Computed values

formula  theory  remark  ΔE_rxn (species adsorbed separately) [eV]
reaction Mo(CH2CHCHCH2)* + O* → Mo(CH2CHCCH2)* + OH* on the Mo(110) surface  RPBE//rev-vdW-DF2  this method puts whole depositions too far uphill; a bond is so stretched that an adsorbate may be little more than its pieces  1.01
the reaction C2H5* + O* → CH3CH* + OH* on Ru(0001)  rev-vdW-DF2  not checked against measurements  0.28